Q: What does r²SCAN give for TiNbCrMn (F-43m)?
A: The plasma energy ħω_p is 5.50 eV, the rms electron group velocity at E_F is 4.20 ×10⁵ m/s, the ρ·λ is 7.31 ×10⁻¹⁶ Ω m² and the spin polarization of the current is -46 %.

Q: What does r²SCAN+rVV10 give for monoclinic TlHgAlCl₄ (C2/m)?
A: The electron occupation of the 3p subshell per chlorine atom is 5.5 and the band center ε_3p − E_VBM of occupied Cl states is -2.81 eV.

Task: estimate the r²SCAN+rVV10 result for orthorhombic NH₄BF₄ (Pnma).
Answer: modulus of rigidity 10.3 GPa, Young's modulus 27.2 GPa, Poisson ratio (ν) 0.32, crystal density 2.06 g/cm^3, hydrostatic bulk modulus 25.1 GPa and universal anisotropy factor A_U 1.6
When it is measured, the density is 1.87 g/cm³ (288 K) and the bulk modulus is 15.7 GPa.

Task: estimate the r²SCAN+rVV10 shifted to the HSE06 gap result for rhombohedral CuAu₃Te₂ (R-3m).
Answer: calculated energy difference ΔE (absorption onset minus band gap) 0.28 eV, direct-transition absorption onset at α = 10 × 10⁴ cm⁻¹ 1.90 eV, direct absorption coefficient at 589 nm 12 per μm and theoretical maximum power conversion efficiency of a 0.5 μm thick solar cell from direct absorption 22.5 %

Task: estimate the r²SCAN result for tetragonal ZrRh₅P (P4/mmm).
Answer: optical absorption per unit volume of a small spherical particle in water between 400 and 700 nm 11 μm²/μm³ and optical absorption per unit volume of a small spherical particle in water between 700 and 1350 nm 5.2 μm²/μm³

Task: estimate the r²SCAN result for hexagonal Pt₂Te (P6₃/mmc).
Answer: Im ε_inter at ħω = 0.5 eV 42, Im ε_inter at ħω = 0.75 eV 39, Im ε_inter at ħω = 1 eV 41, Im ε_inter at ħω = 1.25 eV 39, Im ε_inter at ħω = 1.5 eV 26 and Im ε_inter at ħω = 2 eV 23

Q: What does r²SCAN+rVV10 shifted to the HSE06 gap give for triclinic C₇H₅Br₂NO₂ (P-1)?
A: The direct-transition absorption onset at α = 1 × 10⁴ cm⁻¹ is 3.72 eV, the calculated energy difference ΔE (absorption onset minus band gap) is 0.07 eV, the direct-transition absorption onset at α = 10 × 10⁴ cm⁻¹ is 3.79 eV, the direct absorption coefficient at 589 nm is 0.00 per μm and the theoretical maximum power conversion efficiency of a 0.5 μm thick solar cell from direct absorption is 0.5 %.

Q: What does r²SCAN+rVV10 give for Rb2Hg3Te4 (Pbcn)?
A: The electron DOS effective mass is 0.19 m_e, the N_C (300 K) is 2.1e+18 per cm³, the splitting between the lowest and second-lowest conduction bands is 0.20 eV, the effective hole mass is 2.1 m_e, the hole density-of-states effective mass is 1.8 m_e and the effective DOS N_v (T = 300 K) is 6.3e+19 per cm³.